dissociation of adsorbed CH3CHCH2 into adsorbed CH2CHCH2 and H on AlCl-precovered Al/Co-terminated CoAl(110) (6.6 AlCl/nm²), slab cell with a surface area of 0.91 nm² by harmonic transition-state theory on r²SCAN+rVV10//rev-vdW-DF2 (remark: the same calculation in rev-vdW-DF2 missed its lab check on clean surfaces' barriers; an adsorbed state may be short-lived; the layer rearranges into a higher form than its reference, and a lower one may exist; the slab's lower magnetic state isn't used) → log10 of the reverse rate constant in s⁻¹ at 300 °C, per site at unit coverages 4.4
surface reaction AlH2(CH3)* → AlH2* + CH3* on η2 CuAl(001) (Al/Cu termination, b < c < a setting) by r²SCAN+rVV10//rev-vdW-DF2 (remark: the same calculation in rev-vdW-DF2 missed its lab check) → activation energy from the adsorbed reactant 0.80 eV, ETS − E(gas-phase reactant) -1.67 eV
the reaction AlBrI2* → AlBrI* + I* on Al-terminated D023-ZrAl3(110) by rev-vdW-DF2 (remark: the saddle is mainly another motion than the bond's breaking) → d(Al–I) at the transition state for the bond being cleaved 2.85 angstrom, magnitude of the TS imaginary frequency with the slab atoms held fixed 11 cm-1, net adsorbate charge at the transition state from Bader analysis -1.19 e, ZPE difference between transition state and initial state 0.00 eV
HfSiO4 [I41/amd], interstitial Ag, in the lowest form on its migration path by HSE06 (remark: a rival form or path lies close; the supercell may bias an open shell's anisotropy; not checked against measurements) → lowest eigenvalue of the elastic dipole tensor in charge state 0 (positive for lattice expansion) 13.8 eV, median of the three elastic dipole tensor eigenvalues for the defect with charge 0 (positive when the crystal tends to expand) 20.1 eV, largest principal value of the elastic dipole tensor in charge state 0 (positive for lattice expansion) 28.0 eV
ordered Hf0.5Zr0.5O2 [P-1], Be_{Hf}, alloy with ordered site occupancies by HSE06 (remark: the host's gap may be too narrow) → ε(2+/+) − Ev 1.23 eV, Ec − ε(2+/+) 4.21 eV
gaseous SiMe(NCO), name: (isocyanato)(methyl)silicon by binary-encounter-Bethe (BEB) theory on G0W0 levels//ωB97X-D3(BJ) (remark: not checked against measurements) → total electron impact ionisation cross-section at 10 eV 0.229 Å², total electron impact ionisation cross-section at 12 eV 0.662 Å², total electron impact ionisation cross-section at 15 eV 1.74 Å², total electron impact ionisation cross-section at 20 eV 4.15 Å², total electron impact ionisation cross-section at 30 eV 7.69 Å², total electron impact ionisation cross-section at 50 eV 10.6 Å²
gaseous InCl(NMe2)2, name: chlorobis(dimethylamido)indium by binary-encounter-Bethe (BEB) theory on Hartree-Fock orbitals with an ωB97M-V threshold (remark: this method missed its lab check) → maximum of the total ionization cross section σ_ion(E) for electron collisions 22.1 Å²
gas-phase ligand exchange between WO2Cl2 and GeH4 to form WH(O)2Cl and GeH3Cl by transition-state theory with Eckart tunneling on CCSD(T)//ωB97X-D3(BJ) (remark: not checked against measurements; its basis overbinds saddles with such heavy atoms, so the barrier is probably too low) → log10 of the high-pressure-limit rate constant (cm³ molecule⁻¹ s⁻¹) at 100 °C -30.2, log10 of the high-pressure-limit rate constant (cm³ molecule⁻¹ s⁻¹) at 200 °C -26.7, log10 of the high-pressure-limit rate constant (cm³ molecule⁻¹ s⁻¹) at 300 °C -24.3, log10 of the high-pressure-limit rate constant (cm³ molecule⁻¹ s⁻¹) at 400 °C -22.6